Calculated properties

Compound & Theory & Remark & Result \\
\hline
amorphous N38Si32H30 at 2.261 g/cm³ & r2SCAN+rVV10 & a learned potential made the glass; this method failed its lab check; its conductivities tend to be low & Allen-Feldman thermal conductivity at 600 K 1.03 W/(m K) \\
amorphous Sn–Zn–O (25.9 at.% Sn, 11.1 at.% Zn and 63 at.% O) & r2SCAN+rVV10 & a learned potential made the glass; this method failed its lab check; its conductivities tend to be low & Allen-Feldman thermal conductivity at 600 K 0.930 W/(m K) \\
amorphous Si50B30P20 oxide & r2SCAN+rVV10 & a learned potential made the glass; this method failed its lab check; its conductivities tend to be low & Allen-Feldman thermal conductivity at 600 K 0.971 W/(m K) \\
amorphous Ti77Hf23 oxide & r2SCAN+rVV10 & a learned potential made the glass; this method failed its lab check; its conductivities tend to be low & Allen-Feldman thermal conductivity at 100 K 0.451 W/(m K); Allen-Feldman thermal conductivity at 150 K 0.675 W/(m K); Allen-Feldman thermal conductivity at 200 K 0.844 W/(m K); Allen-Feldman thermal conductivity at 250 K 0.968 W/(m K); Allen-Feldman thermal conductivity at 400 K 1.17 W/(m K); Allen-Feldman thermal conductivity at 500 K 1.24 W/(m K) \\
amorphous Si–Al–O–N (21.3 at.% Si, 18.9 at.% Al, 37.7 at.% O and 22.1 at.% N) & r2SCAN+rVV10 & a learned potential made the glass; this method failed its lab check; its conductivities tend to be low & Allen-Feldman thermal conductivity at 100 K 0.491 W/(m K); Allen-Feldman thermal conductivity at 150 K 0.771 W/(m K); Allen-Feldman thermal conductivity at 200 K 0.984 W/(m K); Allen-Feldman thermal conductivity at 250 K 1.14 W/(m K); Allen-Feldman thermal conductivity at 400 K 1.41 W/(m K); Allen-Feldman thermal conductivity at 500 K 1.51 W/(m K) \\
amorphous In–Sn–Zn–O (22.6 at.% In, 11.9 at.% Sn, 3.8 at.% Zn and 61.6 at.% O) & r2SCAN+rVV10 & a learned potential made the glass; this method failed its lab check; its conductivities tend to be low & Allen-Feldman thermal conductivity at 600 K 0.907 W/(m K) \\
amorphous GeAsSe (atomic ratio Ge:As:Se = 28:29:43) & r2SCAN+rVV10 & a learned potential made the glass; this method failed its lab check; its conductivities tend to be low & Allen-Feldman thermal conductivity at 100 K 0.150 W/(m K); Allen-Feldman thermal conductivity at 150 K 0.161 W/(m K); Allen-Feldman thermal conductivity at 200 K 0.166 W/(m K); Allen-Feldman thermal conductivity at 250 K 0.168 W/(m K); Allen-Feldman thermal conductivity at 400 K 0.171 W/(m K); Allen-Feldman thermal conductivity at 500 K 0.172 W/(m K) \\
amorphous Sn–In–Ga–O (21.1 at.% Sn, 9.7 at.% In, 5 at.% Ga and 64.2 at.% O) & r2SCAN+rVV10 & a learned potential made the glass; this method failed its lab check; its conductivities tend to be low & Allen-Feldman thermal conductivity at 100 K 0.438 W/(m K); Allen-Feldman thermal conductivity at 150 K 0.584 W/(m K); Allen-Feldman thermal conductivity at 200 K 0.686 W/(m K); Allen-Feldman thermal conductivity at 250 K 0.758 W/(m K); Allen-Feldman thermal conductivity at 400 K 0.871 W/(m K); Allen-Feldman thermal conductivity at 500 K 0.905 W/(m K) \\
amorphous Zr–Ti–O (20.3 at.% Zr, 13 at.% Ti and 66.7 at.% O) & r2SCAN+rVV10 & a learned potential made the glass; this method failed its lab check; its conductivities tend to be low & Allen-Feldman thermal conductivity at 600 K 1.28 W/(m K) \\
amorphous Ge–Ti–O (22.7 at.% Ge, 10.7 at.% Ti and 66.7 at.% O) & r2SCAN+rVV10 & a learned potential made the glass; this method failed its lab check; its conductivities tend to be low & Allen-Feldman thermal conductivity at 100 K 0.416 W/(m K); Allen-Feldman thermal conductivity at 150 K 0.542 W/(m K); Allen-Feldman thermal conductivity at 200 K 0.623 W/(m K); Allen-Feldman thermal conductivity at 250 K 0.680 W/(m K); Allen-Feldman thermal conductivity at 400 K 0.779 W/(m K); Allen-Feldman thermal conductivity at 500 K 0.813 W/(m K) \\
amorphous In–Ge–Sn–Si–O (21 at.% In, 8.1 at.% Ge, 4.8 at.% Sn, 2.9 at.% Si and 63.2 at.% O) & r2SCAN+rVV10 & a learned potential made the glass; this method failed its lab check; its conductivities tend to be low & Allen-Feldman thermal conductivity at 100 K 0.394 W/(m K); Allen-Feldman thermal conductivity at 150 K 0.512 W/(m K); Allen-Feldman thermal conductivity at 200 K 0.590 W/(m K); Allen-Feldman thermal conductivity at 250 K 0.643 W/(m K); Allen-Feldman thermal conductivity at 400 K 0.725 W/(m K); Allen-Feldman thermal conductivity at 500 K 0.750 W/(m K) \\
amorphous As43Ge27Te30 & r2SCAN+rVV10 & a learned potential made the glass; this method failed its lab check; its conductivities tend to be low & Allen-Feldman thermal conductivity at 100 K 0.143 W/(m K); Allen-Feldman thermal conductivity at 150 K 0.151 W/(m K); Allen-Feldman thermal conductivity at 200 K 0.154 W/(m K); Allen-Feldman thermal conductivity at 250 K 0.156 W/(m K); Allen-Feldman thermal conductivity at 400 K 0.158 W/(m K); Allen-Feldman thermal conductivity at 500 K 0.158 W/(m K) \\
amorphous GeTeSe (atomic ratio Ge:Te:Se = 11:8:81) & r2SCAN+rVV10 & a learned potential made the glass; this method failed its lab check; its conductivities tend to be low & Allen-Feldman thermal conductivity at 600 K 0.133 W/(m K) \\
amorphous Sn64W20Al16 oxide & r2SCAN+rVV10 & a learned potential made the glass; this method failed its lab check; its conductivities tend to be low & Allen-Feldman thermal conductivity at 600 K 0.793 W/(m K) \\
amorphous In–Ga–O (30 at.% In, 10 at.% Ga and 60 at.% O) & r2SCAN+rVV10 & a learned potential made the glass; this method failed its lab check; its conductivities tend to be low & Allen-Feldman thermal conductivity at 600 K 0.893 W/(m K) \\
amorphous SiC:H (21 at.% Si, 51 at.% C and 28 at.% H, 2.037 g/cm3) & r2SCAN+rVV10 & a learned potential made the glass; the alloy has partly unmixed; this method failed its lab check; its conductivities tend to be low & Allen-Feldman thermal conductivity at 100 K 0.336 W/(m K); Allen-Feldman thermal conductivity at 150 K 0.501 W/(m K); Allen-Feldman thermal conductivity at 200 K 0.619 W/(m K); Allen-Feldman thermal conductivity at 250 K 0.702 W/(m K); Allen-Feldman thermal conductivity at 400 K 0.838 W/(m K); Allen-Feldman thermal conductivity at 500 K 0.883 W/(m K) \\